First-principles data

r²SCAN predicts that Li2Mo3Ir15 [#12] has a net magnetization of 0.0 μ_B/atom.
r²SCAN gives inverse spinel magnesium orthostannate [#74] a net magnetization of 0.0 μ_B/atom.
r²SCAN gives TmB2C2 [#127] (remark: 4f moments left out) a net magnetization of 0.0 μ_B/atom.
r²SCAN predicts that Cs2BiH [#62] has a net magnetization of 0.0 μ_B/atom.
r²SCAN gives LiMgPdAl [#129] a net magnetization of 0.0 μ_B/atom.
r²SCAN gives A15 Mo3Al [Pm-3n] a net magnetization of 0.0 μ_B/atom.
r2SCAN+rVV10 gives thallium bismuth selenide (TlBiSe2) [#156] a net magnetization of 0.0 μ_B/atom.
r²SCAN gives NaCuSb [#216] a net magnetization of 0.0 μ_B/atom.
r²SCAN gives CaLa3C6 [#161] a net magnetization of 0.0 μ_B/atom.
GGA-PBEsol gives HfNiSiH [#187] a net magnetization of 0.0 μ_B/atom.
r2SCAN+D4 gives Cu2PtBr6 [#148] a net magnetization of 0.0 μ_B/atom.
r²SCAN predicts that KAgBr2 [R-3m] has a net magnetization of 0.0 μ_B/atom.
r2SCAN+D4 gives GaAlTe2 [#160] a net magnetization of 0.0 μ_B/atom.
r²SCAN gives NaPaN2 [#141] a net magnetization of 0.0 μ_B/atom.
r²SCAN predicts that KCu2As [#129] has a net magnetization of 0.0 μ_B/atom.
r²SCAN gives RbRhH3 [#221] a net magnetization of 0.0 μ_B/atom.
r²SCAN gives NaLiSb2O6 [R3] a net magnetization of 0.0 μ_B/atom.
r²SCAN gives TiRe2 [I4/mmm] a net magnetization of 0.0 μ_B/atom.
r²SCAN predicts that Mg3Pd2Hg [#123] has a net magnetization of 0.0 μ_B/atom.
r²SCAN predicts that barium disilicide (BaSi2) [#212] has a net magnetization of 0.0 μ_B/atom.
r2SCAN+rVV10 predicts that Hg3Br2 [#12] has a net magnetization of 0.0 μ_B/atom.
r2SCAN+D4 predicts that lutetium oxychloride (LuOCl) [#166] has a net magnetization of 0.0 μ_B/atom.
r²SCAN predicts that Ag2SrSiTe4 [#23] has a net magnetization of 0.0 μ_B/atom.
r²SCAN gives Ba2TiSnO6 [#38] a net magnetization of 0.0 μ_B/atom.
r²SCAN predicts that copper antimony diselenide (CuSbSe2) [#216] has a net magnetization of 0.0 μ_B/atom.
HSE06+D3 predicts that ZrSnS3 [#62] has a net magnetization of 0.0 μ_B/atom.
r²SCAN predicts that sodium sulfide (Na2S) [#160] has a net magnetization of 0.0 μ_B/atom.
r2SCAN+rVV10 gives Rb2NiCl6 [#225] a net magnetization of 0.0 μ_B/atom.
r²SCAN gives LiIr2Zn [#187] a net magnetization of 0.0 μ_B/atom.
r²SCAN gives UCoNi2B2 [Cmmm] a net magnetization of 0.6 μ_B/atom.
r²SCAN predicts that Ca2BN2(N3) [C2/m] has a net magnetization of 0.0 μ_B/atom.
r²SCAN gives LiMg2In [#216] a net magnetization of 0.0 μ_B/atom.